DFT-HSE06 gives C_As at the As-terminated ErAs(001)/GaAs(001) interface (1.56×10¹⁴ cm⁻²) (remark: the Fermi level reaches a band edge; a coarse k-mesh; an idealized interface; the same calculation in r2SCAN failed its lab check on Si and Ge) a ΔSBH for electrons (doped − undoped) of 0.02 eV.